DFT results

crystal	symmetry	system	theory	remark	result
monoclinic HfO2	P21/c	vacancy of O next to a vacancy of O, charge -2, on the O site with 4 Hf at 2.14 to 2.25 Å, atom: Hf with 5 O at 2.07 to 2.33 Å, 2.0 Å from the defect	PBEsol ΔSCF on r2SCAN geometries	such values missed their lab check, which had only other elements; the ground state's spin is unsure; the frozen core may make Hf's shifts 10 to 20% too large	core-level Hf 4f binding-energy shift (relative to the perfect crystal) -2.13 eV
Ru(0001), with a quarter layer of O in hcp hollows (2×2)	-	surface Ru atom (bonded to H and 9 Ru; 1.2 Å below the adsorbate-free surface's top heavy atom; one of 2 alike) beside intact adsorbed HfCp(NMe2)3, coverage 0.99 per nm²	r2SCAN+rVV10	-	bond length Ru-H 1.93 Å; shortest bond length Ru-Ru 2.56 Å; longest bond length Ru-Ru 2.71 Å
(101) surface of α-cristobalite SiO2 with a single-silanol density of 4.9 nm⁻²	-	surface O atom (bonded to H and Si, and to Hf of the adsorbate; 0.2 Å below the adsorbate-free surface's top heavy atom) beside the adsorbed product of the step Al-O-H* + HfCl4 → Al-O-HfCl3* + HCl (earlier: AlMe3 monomer binds at O-H and loses Me as CH4, then H2O replaces the grafted group's Me with OH, releasing CH4 (twice)), coverage 0.61 per nm²	r2SCAN on r2SCAN+rVV10 geometries	the product may have lower forms	Bader charge of O (ground state) -1.49 e; Bader charge of O (with the core hole, counting its charge) -1.07 e
InGaZnO4	P2/m	Co on Ga's site, Ga and Zn ordered in rows, charge 0, spin 2, about Cs symmetry, nucleus: Zn with 4 O at 1.98 to 2.01 Å, 3.34 Å from the atom with the most spin, mean of 2 alike	DFT-HSE06	the isotropic part lacks core polarization	principal ⁶⁷Zn hyperfine value (smallest in size) 0.39 MHz; principal ⁶⁷Zn hyperfine value (middle in size) 0.65 MHz; principal ⁶⁷Zn hyperfine value (largest in size) 1.35 MHz
Mo deposition on Mo(321) by thermal ALD (first pulse Mo((CH3)3CN)2(N(CH3)2)2, second pulse O2)	-	doses: 10 Pa for 2 s then 100 Pa for 10 s, with 5 s purges	a mean-field microkinetic model on optB88-vdW//rev-vdW-DF2 (worse than guessing on published processes)	this model missed its lab check; every site acts as a step edge in the model; the model has no sink for the precursor's carbon, so any that stays limits growth; saturation is unsure, as dense layers rebuild the surface; self-limited growth	net Mo growth per cycle (400 °C) 0.89 atoms/nm²
CO adsorption on Si(100)-2×1 with a single F on each atom of every dimer	-	coverage 0.85 per nm², reacted: its C on 2 Si, inserted into a surface bond, and in the surface 1 Si-Si bond opened	ωB97M-V//r2SCAN+rVV10	not checked against measurements; other products may be lower	reactive adsorption energy from the gas (negative if exothermic) -0.03 eV
amorphous In-Ga-Zn oxide (In:Ga:Zn = 1:2:1)	-	H atom (neighbours Ga at 1.71 Å (which has 3 O); nearest O at 2.25 and 2.35 Å) with the most spin in its sphere at interstitial H (charge 0; as H on metal; nearest metals Ga at 1.7 Å, Ga at 2.7 Å, In at 2.9 Å, Ga at 3.0 Å and Ga at 3.1 Å)	HSE06 on r2SCAN geometries	a learned potential made the glass; this form is never the stable one in HSE06	isotropic ¹H hyperfine coupling 986 MHz; principal ¹H hyperfine value (smallest in size) 977 MHz; principal ¹H hyperfine value (middle in size) 984 MHz; principal ¹H hyperfine value (largest in size) 998 MHz
isolated neutral P–Rb atom pair	-	lowest electronic state found	scalar-relativistic r2SCAN	-	highest occupied orbital energy (0.2 Å apart) -4.84 eV; highest occupied orbital energy (0.25 Å apart) -4.82 eV; highest occupied orbital energy (0.3 Å apart) -5.17 eV; highest occupied orbital energy (0.35 Å apart) -4.03 eV; highest occupied orbital energy (0.4 Å apart) -4.05 eV; highest occupied orbital energy (0.45 Å apart) -3.64 eV